Cr2Ru4BeSn [P4/mmm] was studied in HSE06, where its calculated energy gap equals 0.00 eV.

Within PBEsol, the (110) surface plane of intermetallic Ca₅Ga [P4/mmm] (5.3 Å film) is found to have a calculated energy gap of 0.00 eV.

ScAlO₃ (scandium aluminum oxide) [Pm3̄m] was studied in PBEsol, where its calculated energy gap equals 1.43 eV.

Within PBEsol, the (110) surface of Ti4Ru5Si [P4/mmm] (8.6 Å film) is found to have a calculated energy gap of 0.00 eV.

Na2MoCl2F4 [C2/m] was studied in HSE06, where its calculated energy gap equals 2.45 eV.

Within HISS, the (111) surface plane of Y₆Al₂C (yttrium aluminum carbide) [Fm3̄m] (16.6 Å film) is found to have a calculated energy gap of 0.00 eV.

The (110) surface of Sr5MgIn4 [P4/mmm] (8.6 Å film) was studied in HSE06, where its calculated energy gap equals 0.00 eV.

The (100) surface of Sr2Ag2NiO2Se2 [I4/mmm] (5.9 Å film) was studied in HISS (remark: doubtful), where its calculated energy gap equals 0.71 eV.

Within r2SCAN+rVV10, Al₂Te₂ClI [P1] is found to have a calculated energy gap of 2.23 eV.

Within HSEsol+SOC, the (100) surface plane of PbCdSnTe₃ (lead cadmium tin telluride) [Imm2] (6.6 Å film) is found to have a calculated energy gap of 0.00 eV.

Within HSE06, the (100) surface plane of LaPdGa₂Si (lanthanum palladium gallium silicide) [Imm2] (6.3 Å film) is found to have a calculated energy gap of 0.00 eV.

BeCd2Te3 [Cmc21] was studied in HSE06, where its calculated energy gap equals 2.27 eV.

VSn₂S₆ (vanadium tin sulfide) [R3̄] was studied in HSE06+D3(BJ), where its calculated energy gap equals 0.00 eV.

Within HSE06, SrNiZnGe₂ (strontium nickel zinc germanide) [F222] is found to have a calculated energy gap of 0.00 eV.

Sn₃Se₄ (tin selenide) [C2/m] was studied in r2SCAN+D3(BJ)-ATM, where its calculated energy gap equals 0.00 eV.

The (100) surface plane of intermetallic Yb₃Co [Pnma] (10.7 Å film) was studied in PBEsol, where its calculated energy gap equals 0.00 eV.

A slab model of the (100) surface of AgZn₂GaS₄ (silver zinc gallium sulfide) (about 11 Å thick ({110} on the underlying tetragonal axes), with O for the outermost S) was studied in HSE06, where its calculated energy gap equals 3.07 eV.

Sr₃Pb₂Nb₄O₁₅ (strontium lead niobium oxide) [P3m1] was studied in r²SCAN, where its calculated energy gap equals 3.17 eV.

Within r²SCAN, the (110) surface plane of MnAlSi (manganese aluminum silicide) [I4mm] (10.6 Å film) (remark: doubtful) is found to have a calculated energy gap of 0.00 eV.

The (010) surface of NiCu5Al6 [Cmmm] (12.3 Å film) was studied in PBEsol, where its calculated energy gap equals 0.00 eV.

intermetallic Ca₂HfIr₃ [P6₃/mmc] was studied in HSE06, where its calculated energy gap equals 0.00 eV.

Within r2SCAN+rVV10, a 2D sheet of CdPbBr₂I₂ [C2/m] (3 layers) is found to have a calculated energy gap of 2.99 eV.

Within HSE06, Al8PNAs2Bi2Sb2 [Pm] (remark: doubtful: the cells may differ in a second way, such as a distortion that only some of them made, so their differences needn't come from the stated change) is found to have a calculated energy gap of 0.43 eV.

The (100) surface plane of intermetallic La₃AuAg₃ [Imm2] (9.3 Å film) was studied in vdW-DF-cx, where its calculated energy gap equals 0.00 eV.

Within vdW-DF-C09, Zr₄Sb₂AsP [P3̄m1] is found to have a calculated energy gap of 0.00 eV.

Within BEEF-vdW, the (110) surface of HfTaMn2 [P4/mmm] (8.7 Å film) is found to have a calculated energy gap of 0.00 eV.

Within HISS, Cu₂SnBr₆ (copper tin bromide) [R3̄] is found to have a calculated energy gap of 2.12 eV.

Ba6PtS5 [C2/m] was studied in HSE06, where its calculated energy gap equals 3.29 eV.

Within r2SCAN+D3(BJ)+SOC, the (010) surface plane of intermetallic Mg₂Y₂Cu [Ibam] (13.5 Å film) is found to have a calculated energy gap of 0.00 eV.

TiCr₂Te₆ (titanium chromium telluride) [C2/m] was studied in HSE06, where its calculated energy gap equals 0.00 eV.

Within mBEEF, the (010) surface plane of intermetallic Mg₂LaPt [Cmcm] (5.2 Å film) is found to have a calculated energy gap of 0.00 eV.

The (010) surface plane of intermetallic Ir₅Pt [Cmmm] (5.8 Å film) was studied in HSE06, where its calculated energy gap equals 0.00 eV.